{"formula": "MgCuSe2", "sg": "Cm", "xc": "LAK", "remark": "doubtful: it includes the strain energy of another functional's geometry", "formation energy per atom [eV per atom]": -0.73}
{"formula": "Ag2InLaO4", "sg": "P-3m1", "xc": "SevenNet-0 (machine-learned potential)", "G_VRH [GPa]": 16.15, "Young's modulus (Voigt–Reuss–Hill average) [GPa]": 45.52, "single-crystal elastic constant C11 [GPa]": 109.7, "single-crystal elastic constant C12 [GPa]": 57.84, "single-crystal elastic constant C13 [GPa]": 64.09, "single-crystal elastic constant C33 [GPa]": 185.6}
{"formula": "Mo3Ni", "sg": "Pm-3n", "xc": "DFT-PBEsol", "compression modulus [GPa]": 271}
{"formula": "Cl6RbV", "sg": "F-43m", "xc": "DFT-PBEsol", "average volume per atom [A^3/atom]": 28.9}
{"formula": "GaRuSc2", "sg": "P4/mmm", "case": "at 1.5 GPa", "xc": "MS-B86bl", "theoretical bandgap energy [eV]": 0.00}
{"formula": "Ag3SSe3V", "sg": "R3m", "xc": "DFT (r2SCAN)", "lowest q = 0 optical phonon frequency ν_opt (minus sign if imaginary) [1/cm]": 32.33}
{"formula": "CrNiP", "sg": "P-62m", "xc": "LDA+SOC", "D(E) averaged from about 0.2 eV below to about 0.2 eV above EF [states/eV per atom]": 1.041, "maximum site-projected spin moment [Bohr magnetons]": 1.256, "maximum absolute local orbital moment [Bohr magnetons]": 0.005}
{"formula": "HfSi2GeO8", "sg": "Immm", "xc": "DFT-PBEsol", "compression modulus [GPa]": 251}
{"formula": "Cd2SeTe", "sg": "P3m1", "xc": "GAM", "formation energy per atom [eV per atom]": -0.45}
{"formula": "AgAuCs2S4Ti", "sg": "C222", "case": "at 1 GPa", "xc": "hybrid DFT (HSE06)", "average volume per atom [A^3/atom]": 27.3}
{"formula": "Au2Ge2Y", "sg": "I4/mmm", "case": "at 9 GPa", "xc": "PET-OMat-S (machine-learned potential)", "average volume per atom [A^3/atom]": 18.7}
{"formula": "MgN2Zr", "sg": "R-3m", "xc": "DFT (LDA)", "theoretical min. direct gap [eV]": 2.013}